Ir(111) slab with a p(2×2) array of O adatoms in threefold fcc positions (¼ monolayer), reacted Si2Cl6 (split into Cl2Si (on Ir and O), Cl3OSi (with O from the slab, on Ir) and Cl (on Ir)), coverage 0.98 per nm²
functional: r2SCAN on r2SCAN+rVV10 geometries
remark: other products may be lower
work function Φ of the adsorbate/substrate system: 5.52 eV

clean Ru(0001), Si atom (in SiH; bonded to H, and to 3 Ru of the surface) of reacted SiH4 (split into SiH (on Ru) and 3 × H (on Ru)), coverage 0.99 per nm²
functional: RPBE ΔSCF on r2SCAN+rVV10 geometries
remark: not checked against measurements; other products may be lower
ΔBE(Si 2p3/2) vs. Si bonded to 4 H in gas-phase SiH4, after adding the work function Φ of the adsorbate-free surface: -2.99 eV

N_2O≡Si dangling bond near the Si(001)/Si4O5N2 interface, 4.1 Å into the amorphous Si4O5N2 from interface 1, total charge 0, reaction: Si-H + H′2 → Si-H′ + HH′
functional: DFT (r2SCAN)
remark: one path at one site in one model; not checked against measurements
forward activation energy: 1.91 eV
E_TS − E_FS: 3.02 eV
reaction energy, ΔE: -1.10 eV

gas-phase dissociation Hthd⁺ → thd⁺ (rearranged) + H, parent molecule: 2,2,6,6-tetramethyl-3,5-heptanedione (enol), thd: the neutral radical of the 2,2,6,6-tetramethyl-3,5-heptanedionato ligand
functional: ωB97M-V//ωB97X-D3(BJ)
remark: not checked against measurements
dissociation energy D_0: 1.89 eV

dissociative electron capture by gaseous PF4 to give PF3 + F⁻
functional: ωB97M-V//ωB97X-D3(BJ)
remark: not checked against measurements
thermodynamic threshold energy at 0 K: -1.03 eV

interstitial hydrogen in amorphous indium gallium zinc oxide (In:Ga:Zn = 3:2:1), charge +1, as a hydroxyl whose O is bonded to Zn at 1.97 Å, Zn at 2.16 Å, In at 2.22 Å, with the next O 1.86 Å from H
functional: DFT (r2SCAN)
remark: a learned potential made the glass; this method's wavenumbers just missed their lab check
O-H stretching mode frequency (harmonic): 3349 1/cm
O–H bond length: 0.984 Å
Bader charge of H: 0.60 e

an isolated pair of neutral Sb and Hg atoms, lowest electronic state found
functional: scalar-relativistic r2SCAN
splitting between the two lowest-energy electron configurations found (R = 1.3 Å): 0.89 eV
splitting between the two lowest-energy electron configurations found (R = 2 Å): 0.73 eV
splitting between the two lowest-energy electron configurations found (R = 2.2 Å): 0.27 eV
splitting between the two lowest-energy electron configurations found (R = 2.4 Å): 0.12 eV
splitting between the two lowest-energy electron configurations found (R = 2.6 Å): 0.46 eV
splitting between the two lowest-energy electron configurations found (R = 2.8 Å): 0.74 eV

isolated Sb⁰–La⁰ atom pair, lowest electronic state found, spin-unrestricted
functional: scalar-relativistic ωB97M-V
remark: unlike r2SCAN's
excess of α over β electrons at an interatomic distance of 0.6 Å: 4

C2H5 overlayer on Mo(110), 1.12 nm² cell
functional: RPBE//rev-vdW-DF2
mean energy of formation per adsorbate from CH4(g) and H2(g) at 0.9 per nm²: 1.32 eV
mean energy of formation per adsorbate from CH4(g) and H2(g) at 1.8 per nm²: 1.35 eV
mean energy of formation per adsorbate from CH4(g) and H2(g) at 2.7 per nm²: 1.37 eV
mean energy of formation per adsorbate from CH4(g) and H2(g) at 3.6 per nm²: 1.39 eV
mean energy of formation per adsorbate from CH4(g) and H2(g) at 4.5 per nm²: 1.53 eV
mean energy of formation per adsorbate from CH4(g) and H2(g) at 5.3 per nm²: 1.58 eV

gas-phase reaction GeH3Et → GeH2Et + H
functional: PBE0-D3(BJ)
bond strength as the dissociation enthalpy at T = 298 K: 341.6 kJ/mol
entropy of reaction, ΔS_rxn (T = 298 K, P = 1 bar): 119 J/(mol K)

hydroxyl-terminated monoclinic HfO2(-111) with 2.3 terminal and 2.3 bridged OH per nm², band of the bend of OH bonded to two Hf (the lower in wavenumber of 2 such; 2 modes per cell) at the reacting site before the step O-H* + HfCl4 → O-HfCl3* + HCl, 1.3 nm² cell
functional: DFT (PBEsol)
remark: not checked against measurements
infrared intensity per cell for polarization perpendicular to the surface: 43 km/mol

amorphous In-Ga oxide (In:Ga = 1:1), Ga atom (neighbours O at 1.81, 1.82 and 1.83 Å; nearest metal Ga at 2.71 Å; 1.75 Å from the defect) at an O vacancy (charge +1; the missing O was bonded to 1 In and 2 Ga; nearest metals Ga at 1.7 Å, Ga at 1.7 Å, In at 2.6 Å, In at 3.6 Å and In at 3.9 Å)
functional: DFT (r2SCAN)
remark: a learned potential made the glass; this form is never the stable one in HSE06
s-orbital spin population in the atom's PAW sphere: 0.032 electrons
p spin population ρ_p inside the atom's PAW sphere: 0.071 electrons
net spin of d character in the atom's projector augmented-wave sphere: 0.017 electrons